First-principles data

* a-In-Ga-O (cation ratio In:Ga = 1:5), O atom (bonded to 1 In and 2 Ga; 3.97 Å from the defect) at an O vacancy holding one H (charge +1; as H on metal; the missing O was bonded to 3 Ga; nearest metals Ga at 2.0 Å, Ga at 2.2 Å, Ga at 2.7 Å, Ga at 3.0 Å and Ga at 3.3 Å): HSE06 on r2SCAN geometries (remark: such values missed their lab check; a learned potential made the glass; includes a lasting rearrangement of the glass) nuclear quadrupole coupling constant C_Q of ¹⁷O 5.91 MHz
* B–O bond breaking by OH⁻(aq) in the B(OH)F-OSi(OH)3 cluster model of borosilicate glass, 3 extra explicit H2O, [etchant] = 1 M, associative pathway: ωB97M-V/SMD//B3LYP-D4 (remark: this method missed its lab check) electronic energy of the reactant complex relative to the isolated reactants -106.6 kJ/mol, ΔEel(separated reactants → TS1, B–O formation + H transfer) -90.0 kJ/mol, electronic energy change on forming the intermediate adduct from the isolated reactants -155.6 kJ/mol, electronic energy of the second saddle point (B-O breaking) relative to the separated-reactant asymptote -84.5 kJ/mol, Eel(product complex) − Eel(separated reactants) -144.9 kJ/mol
* transition state of the gas-phase ligand exchange Rh(acac)(cod) + Zn(C2H5)2 → Rh(C2H5)(cod) + Zn(C2H5)(acac), singlet path; acac: acetylacetonate, cod: 1,5-cyclooctadiene: ωB97X-D3(BJ) Rh···O separation in the bond undergoing cleavage 2.08 Å, bond order (Mayer) of the Rh–O bond undergoing cleavage 0.43, Zn···C separation in the bond undergoing cleavage 2.04 Å, bond order (Mayer) of the Zn–C bond undergoing cleavage 0.74, interatomic distance R(Rh-C) of the incipient bond 2.48 Å, MBO(Rh···C) for the bond being formed 0.29
* β-silicon nitride, Ta in an interstitial position (Ta_i), charge +1, spin 1, about S6 symmetry, nucleus: Ta with 6 N at 2.40 to 2.41 Å, part of the defect and with the most spin: DFT-HSE06 Voronoi spin population of the atom 1.483 electrons, PAW-sphere s spin population of the atom 0.511 electrons, l = 1 component of the spin population in the atom's PAW sphere -0.003 electrons, Nd↑ − Nd↓ in the atom's PAW sphere 1.144 electrons
* the gas-phase ligand exchange SiH3N(CH3)2 + SiH2Cl2 → SiH3Cl + SiH2ClN(CH3)2: ωB97M-V//ωB97X-D3(BJ) (remark: not checked against measurements) 298 K reaction enthalpy -19.9 kJ/mol, reaction Gibbs energy ΔrG at 100 °C and 1 bar -15.8 kJ/mol, reaction Gibbs energy ΔrG at 200 °C and 1 bar -14.3 kJ/mol, reaction Gibbs energy ΔrG at 300 °C and 1 bar -12.8 kJ/mol, reaction Gibbs energy ΔrG at 400 °C and 1 bar -11.1 kJ/mol
* the reaction Al(CH3CH(CH2)CH3)3* → Al(CH3CH(CH2)CH3)2* + CH3CH(CH2)CH3* on Al/Ni-terminated NiAl(110) precovered with 3.0 (Cp) per nm², 1.64 nm² cell: harmonic transition-state theory on r2SCAN+rVV10//rev-vdW-DF2 (remark: the same calculation in rev-vdW-DF2 missed its lab check on clean surfaces' barriers; it may split as it lands; the barrier may be too high, as the path starts above the reactants' lowest state; the saddle has no imaginary mode on a rigid slab; may be too fast, as any rise to the separated fragments isn't counted) log10(kf/s⁻¹) at 200 °C -9.0, log10(kf/s⁻¹) at 300 °C -5.6, log10(kf/s⁻¹) at 400 °C -3.2
* Si0.5Ge0.5(100)-(2×1), with one Cl on each dimer atom, etch step Cl2(g) → Cl (held as an anion, near the surface but with no covalent bond to it) + Cl (on the site's own Si and its neighbour Ge), with the surface's Si-Ge parted (the first reaction of Cl2 near the Si-Si back bond of (*Ge)(*GeCl)(*Si)SiCl), 1.22 nm² cell: HSE06-D3(BJ)//r2SCAN+rVV10 with a ωB97M-V cluster correction (remark: not checked against measurements; one random arrangement of the alloy) adsorption energy before reaction (negative if bound) -0.18 eV, reaction energy referenced to the separated reactants 0.21 eV
* CH2* → CH* + H* on Si-terminated CoSi2(111) with 16.1 Si/nm² preadsorbed, cell cross-section 1.12 nm^2: r2SCAN+rVV10//rev-vdW-DF2 (remark: the same calculation in rev-vdW-DF2 missed its lab check on clean surfaces' barriers) transition-state energy relative to the adsorbed reactant 1.80 eV, Ea,rev (from separately adsorbed products) 1.29 eV, difference in gas-referenced transition-state energy between the covered and clean surfaces (covered − clean) 0.66 eV
* amorphous HfO2 sandwiched between TiN(001) electrodes with 5.2 additional O atoms/nm², Ti atom (bonded to 2 O at 1.74 to 1.86 Å and 2 N at 1.96 to 2.00 Å; 1.6 Å from the defect's centre; 1.0 Å outside the electrode's outer plane) at a Ti vacancy (in the electrode's outer plane) in a stack: PBEsol ΔSCF on r2SCAN geometries (remark: atoms' shifts narrowly missed their lab check; one small model of the interface; the stack has a lower, rebuilt form; atoms move off their sites) Ti 2p3/2 CEBE (zero at EF, scale calibrated to one measured line) 456.49 eV, Ti 2p binding energy shift with respect to the average peak position within the electrode without the defect 0.99 eV, initial-state term of the Ti 2p XPS chemical shift, measured from the mean peak position within the electrode of the model without the defect 0.15 eV, final-state shift ΔE_final(Ti 2p) from the defect-free electrode-interior average 0.84 eV
* ScRh3Si7 [R-3c], r2SCAN-optimized geometry: DFT-HSE06 G/A (ballistic) across (0001) 0.0507 ×10¹⁵ S/m², G/A (ballistic) across (10-10) 0.0954 ×10¹⁵ S/m², G/A (ballistic) across (11-20) 0.0937 ×10¹⁵ S/m², G/A (ballistic) across (10-11) 0.0938 ×10¹⁵ S/m²
* the gas-phase dissociative electron attachment e⁻ + tBuBr → CH3CBr(CH2)CH3 + H⁻, parent molecule: tert-butyl bromide: B2GP-PLYP-D3(BJ)//ωB97X-D3(BJ) (remark: not checked against measurements) 0 K thermochemical limit for the reaction 3.63 eV
* Nb3Be2 [P4/mbm], r2SCAN-optimized geometry: PBEsol + Boltzmann transport with a constant mean free path (remark: the same calculation in r2SCAN missed its lab check) apparent charge-carrier density from the modulus of the mean Hall constant at 295 K 3.25 ×10²² cm⁻³, μ_Hall/ℓ (T = 295 K, MFP ℓ in nm) 2.04 cm²/Vs
* polar orthorhombic (Pca21) HfO2 with Mg on 3.12% of the cation sites and compensating vacancies on 1.56% of the O sites, clamped to the polar phase's (111) plane at -1% biaxial strain, in its own lowest orientation, one quasi-random Hf31MgO63 cell: HSE06 on r2SCAN+rVV10 geometries (remark: not checked against measurements) energy referenced to the polar Pca21 film 0.0 meV per formula unit
* the gas-phase reaction Hf(CH2tBu)(NMe2)3 → Hf(NMe2)3 + CH2tBu: PBE0-D3(BJ) (remark: not checked against measurements) bond dissociation enthalpy (BDE) at 298 K 306.6 kJ/mol, reaction entropy ΔSr (298 K, 1 bar) 203 J/(mol K)
* pristine Mo(110), ordered monolayer of the carboxylic acid C12H24O2 (R-COOH → RCOO* + ½ H2, R = undecyl): r2SCAN+rVV10 on rev-vdW-DF2 geometries (remark: this kind of calculation missed its lab check; at one density or more, a carboxylate has bent over, and binds through its carbon too) optimal packing density among 3.58, 4.09 and 4.77 (lowest energy per molecule) 3.58 molecules/nm²
* Br + Sn system (two neutral atoms in free space), lowest electronic state identified: scalar-relativistic r2SCAN HOMO energy at 2.2 Å -3.86 eV
* non-crystalline In–Ga–Zn oxide with [In]:[Ga]:[Zn] = 3:1:1, In atom (bonded to 6 O; 3.78 Å from the defect) at interstitial H (charge -1; as H on metal; nearest metals In at 2.0 Å, In at 2.0 Å, In at 2.8 Å, In at 2.9 Å and In at 3.0 Å): DFT-r2SCAN (remark: not checked against measurements; a learned potential made the glass; usually not the lowest form at this charge; includes a lasting rearrangement of the glass; without the cell's charged background, about 0.2 eV higher per unit of positive charge; with the core hole its sign may differ) In 1s binding energy shift in the initial-state approximation, relative to the In mean in the pristine film -0.39 eV, initial-state contribution to the In 1s binding energy shift, referenced to the same atom with no defect present 0.04 eV
* 3-atom Mo cluster on the bare MgO(100) surface, lowest-energy structure lying parallel to the surface: r2SCAN+rVV10 minimum Mo–Mo distance within the cluster 2.21 Å, distance to the nearest surface O atom 2.16 Å, overall charge state of the cluster from Bader charge analysis -0.14 e, cluster net spin magnetic moment from Hirshfeld analysis 1.6 Bohr magnetons, cluster–support adhesion energy, E_adh (gas-phase cluster fixed in the adsorbed geometry as reference, positive for binding) 3.02 eV
* CHCCHC on Al-terminated θ-CuAl2(001): rev-vdW-DF2 (remark: the surface itself rearranges) net Bader charge of the adsorbate -3.78 e, ΔWF on adsorption, 1.46 nm² per adsorbate -0.05 eV, highest unscaled harmonic adsorbate frequency ω_max 2959 cm⁻¹
* bare Ru(0001), reaction Hthd → thd* + H* (by O-H scission; Hthd = 2,2,6,6-tetramethyl-3,5-heptanedione (enol)), 1.57 nm² cell, gas at 10 Pa: transition-state theory on rev-vdW-DF2//r2SCAN+rVV10 (remark: this method missed its lab check on sticking probabilities; with estimated vibrations) log10 of the net rate per site in s⁻¹ at 150 °C, ignoring competing reactions 4.3, log10 of the net rate per site in s⁻¹ at 250 °C, ignoring competing reactions 4.2, log10 of the net rate per site in s⁻¹ at 350 °C, ignoring competing reactions 4.2, log10 of the net rate per site in s⁻¹ at 450 °C, ignoring competing reactions 4.2
* amorphous phase of InGaZnO4 (3 K/ps quench), O atom (bonded to 2 Ga and 1 Zn; 3.18 Å from the defect) at an O vacancy holding one H (charge +1; as H on metal; the missing O was bonded to 2 Ga and 1 Zn; nearest metals Ga at 1.8 Å, Ga at 2.0 Å, Zn at 2.7 Å, Zn at 2.9 Å and Zn at 3.2 Å): HSE06 on r2SCAN geometries (remark: such values missed their lab check; a learned potential made the glass) nuclear quadrupole coupling constant C_Q of ¹⁷O 4.75 MHz
* lone Ni atom on a free-standing graphene membrane with a 21.8° tilt grain boundary consisting of pentagons and heptagons: rev-vdW-DF2 on r2SCAN+rVV10 geometries (remark: not checked against measurements) cross-layer diffusion barrier starting at the landing site 3.77 eV
* the gas-phase reaction TiEtCl3 → TiEtCl2 + Cl: a collision-limit estimate on CCSD(T)//PBE0-D3(BJ) (remark: not checked against measurements) log10 of an upper bound on the high-pressure rate constant in s⁻¹ at 200 °C -28.6, log10 of an upper bound on the high-pressure rate constant in s⁻¹ at 300 °C -20.6, log10 of an upper bound on the high-pressure rate constant in s⁻¹ at 400 °C -15.0
* gas-phase dissociation InMe2(NC4H8) → InMe(NC4H8) + CH3, ligand: pyrrolidino: ωB97M-V//ωB97X-D3(BJ) (remark: not checked against measurements) bond strength (BDE, 0 K) 2.79 eV
* first transition state in the aqueous cleavage of the Si-O bond of Si(OSiH3)2F-OSiH3 (a cluster model of SiO2) by HF with acetic acid, 3 further explicit waters, etchant at 1 mol/L, its parts already together, associative path; at this point: Si-F forms: B3LYP-D4/C-PCM r(Si–O_leaving) 1.626 Å, modulus of the imaginary frequency ωi 134 cm⁻¹, silicon–fluorine separation along the forming bond 2.163 Å, forming bond–leaving group bond angle 81 deg
* the gas-phase reaction Zr(NMe2)3(OAc) → Zr(NMe2)3 + OAc: PBE0-D3(BJ) (remark: not checked against measurements; the functionals disagree widely) bond dissociation enthalpy (BDE) at 298 K 518.9 kJ/mol, reaction entropy ΔSr (298 K, 1 bar) 184 J/(mol K)
* amorphous Si2N2O network, reaction Si-N + NH3 → Si-NH2 + H-N of one molecule with one Si-N bond, attack at Si bearing 1 O and 3 N, on one 1.87 Å bond picked for its low-lying product, the leaving N shared by 3 Si at 89° and 153° to the bond: PBE0-D3(BJ) on r2SCAN+rVV10 geometries (remark: a learned potential made the glass) calculated band gap at Γ of the host cell before the molecule is added 4.96 eV, calculated Γ-point electronic gap of the cell in the initial state (molecule in place, not yet reacted) 5.04 eV, calculated cell bandgap at the Γ point after the reaction 5.10 eV
* a-Ga-Zn-O (cation ratio Ga:Zn = 5:1), O atom (bonded to 2 Ga and 1 Zn; 2.77 Å from the defect) at an O vacancy holding two H (charge +2; as one H on metal and a hydroxyl; the missing O was bonded to 2 Ga and 2 Zn; nearest metals Ga at 1.8 Å, Zn at 2.2 Å, Ga at 2.3 Å, Zn at 2.5 Å and Ga at 3.2 Å): HSE06 on r2SCAN geometries (remark: such values missed their lab check; a learned potential made the glass) nuclear quadrupole coupling constant C_Q of ¹⁷O 5.73 MHz
* gaseous Mg(NH2)⁻, anion of: amidomagnesium: ωB97M-V//ωB97X-D3(BJ) 2S+1 (ground state) 1
* fluorinated wurtzite ZnO(10-10), with 11.9 F per nm², reaction Zn(PMe3)* + 2 F* → Zn vacancy + ZnF2(PMe3)(g) at a top Zn atom (originally bonded to 4 F and 1 O), 1.34 nm² cell: HSE06-D3(BJ)//r2SCAN+rVV10 (remark: not checked against measurements; a state may be metastable; the surface is metastable, as it has a lower form) energy required for desorption of the etch product 2.81 eV
* reaction MoCp2* → Mo(cyclo[CCHCHCHCH])(Cp)* + H* on Si-terminated tetragonal MoSi2(112): harmonic transition-state theory on rev-vdW-DF2 (remark: this method missed its lab check on barriers; the barrier may be too low, as DFT didn't follow the whole path) log10(kf/s⁻¹) at 200 °C -0.2, log10(kf/s⁻¹) at 300 °C 2.0, log10(kf/s⁻¹) at 400 °C 3.6, log10 of the reverse rate coefficient in s⁻¹ per surface site at 300 °C, for unit coverages of the reacting species -6.2
* electron-impact ion-pair formation from gas-phase CF3CF=CH2 giving CF3CCH2⁺ and F⁻, parent molecule: 2,3,3,3-tetrafluoropropene: PBE0-D3(BJ)//ωB97X-D3(BJ) (remark: not checked against measurements) 0 K thermochemical limit for the reaction 11.25 eV